Simulation summary

Crystal, System, Theory, Remark, Result
the aqueous cleavage of the Si-O bond of Si(OH)3-OHf(OH)3 (a cluster model of a silicate of Hf) by H3PO4, "3 further explicit waters, etchant at 1 mol/L, associative path", ωB97M-V/SMD//B3LYP-D4, "this method missed its lab check; includes the metal's uptake of water; the metal may hold too few waters; forms with a further bridge, which can be much lower, were left out", "ΔEel(separated reactants → TS1, Si–O formation + H transfer) -104.7 kJ/mol; ΔEel (separated reactants → INT1 adduct) -120.9 kJ/mol; electronic energy ΔE of the second TS (transfer of H) measured from the separated reactants -98.9 kJ/mol; relative electronic energy of the second intermediate (adduct, separated reactants set to zero) -111.6 kJ/mol; electronic energy of the third saddle point (H transfer) relative to the separated-reactant limit -108.4 kJ/mol"
"H2O2-mediated cleavage of the Zr–N bond in aqueous solution (O–O bond preserved, oxidised zirconium nitride surface modelled as a Zr(OH)3-NHZr(OH)3 cluster)", "3 additional explicit H₂O, etchant at 1 mol L⁻¹, path starting with binding of the new group at the metal center", ωB97M-V/SMD//B3LYP-D4, "this method missed its lab check; includes the metal's uptake of water; the metal may hold too few waters; forms with a further bridge, which can be much lower, were left out", electronic energy change from the separated reactants to the first transition state (forming the Zr-O bond) -191.5 kJ/mol; electronic energy ΔE of the second TS (transfer of H) measured from the separated reactants -190.1 kJ/mol; electronic energy of the third saddle point (H transfer) relative to the separated-reactant limit -223.1 kJ/mol
aqueous-phase Ga–As bond scission in the GaAs cluster model Ga(OH)2(H2O)-AsH2 by CH3COOH, "3 additional explicit H₂O, etchant at 1 mol L⁻¹, path starting with binding of the new group at the metal center", ωB97M-V/SMD//B3LYP-D4, this method missed its lab check; includes the metal's uptake of water; the metal may hold too few waters, "ΔEel(separated reactants → TS1, Ga–O formation + H transfer) -59.8 kJ/mol; electronic energy of the 1st intermediate (target bond intact, non-water ligand added to the metal) minus the sum of the electronic energies of the isolated reactants -87.4 kJ/mol; electronic energy ΔE of the second TS (transfer of H) measured from the separated reactants 2.9 kJ/mol"
aqueous cleavage of the Si-Si bond of SiF3-SiH2PH2 (a cluster model of phosphorus-doped silicon) by F⁻, "3 extra explicit H2O, [etchant] = 1 M, associative pathway", ωB97M-V/SMD//B3LYP-D4, "this method missed its lab check; no saddle was found, so a constrained structure stands in for it", electronic energy change from the separated reactants to the first transition state (forming the Si-F bond) -31.1 kJ/mol
reaction in water of the OH⁻ anion with the silicon nitride model compound SiF3-N(SiH3)2 to break the Si–N bond, "2 extra explicit H2O, [etchant] = 1 M, associative pathway", ωB97M-V/SMD//B3LYP-D4, "this method missed its lab check; no saddle was found, so a constrained structure stands in for it", "ΔEel(separated reactants → TS1, Si–O formation + H transfer) -24.6 kJ/mol"
aqueous-phase B–O bond breaking in the BF2-OSi(OH)3 borosilicate-glass cluster model by anionic HF2⁻ with NH4⁺, "3 extra explicit H2O, [preassociated etchant] = 1 M, associative mechanism", ωB97M-V/SMD//B3LYP-D4, "this method missed its lab check; no saddle was found, so a constrained structure stands in for it", "ΔEel(separated reactants → TS1, B–F formation + H transfer) -49.0 kJ/mol; electronic energy of the third transition state (B–O bond breaking) with respect to the separated reactants -6.3 kJ/mol"